DFT results

HSE06 predicts that Au_Si-Se_Si in c-elemental silicon (charge +2, spin 1/2, about Cs symmetry, nucleus: Si with 4 Si at 2.35 to 2.36 Å, 3.76 Å from the atom with the most spin, mean of 2 alike) has a spin-up minus spin-down electron count in the atom's Voronoi cell of 0.033 electrons, a s-orbital spin population in the atom's PAW sphere of 0.002 electrons, an integrated p spin density inside the atomic PAW sphere of 0.014 electrons and an integrated d spin density inside the atomic PAW sphere of 0.001 electrons. r2SCAN on HSE06 geometries predicts that Sr_Hf in monoclinic hafnium dioxide (charge -1, spin 1/2, about C1 symmetry, nucleus: O with 2 Hf at 2.02 to 2.09 Å, 1 O at 2.09 Å and 1 Sr at 2.38 Å, with the most spin) (remark: this charge is never the stable one; in a test radical the isotropic part was over 25% off the all-electron value) has an isotropic ¹⁷O hyperfine constant A_iso of -81.5 MHz and an anisotropic ¹⁷O hyperfine coupling constant b (A∥ = a + 2b) of -87.0 MHz. ωB97X-D3(BJ) predicts that the pre-reactive complex of the abstraction Ga(C₂H₅)₃ + CH₃ → Ga(CH₃CH)(C₂H₅)₂ + CH₄ in the gas phase (spin-1/2 state) has a scissile C–H bond distance of 1.10 Å, a Mayer bond index of the C-H bond that the reaction cleaves of 0.92, a C–H separation for the bond created by the reaction of 3.33 Å and a bond order (Mayer) of the C–H bond formed on going from reactants to products of 0.00. ωB97M-V//r2SCAN+rVV10 gives the reaction Hf(dmae)2* + 2 F* → Hf vacancy + HfF2(dmae)2(g) (dmae = 2-dimethylaminoethoxide) at a top Hf atom (originally bonded to 6 F) on (100) HfF₄ (surface unit cell of 1.52 nm²) (remark: not checked against measurements; a state may be metastable) an energy cost of releasing the etch product from the surface into the gas phase of 4.44 eV.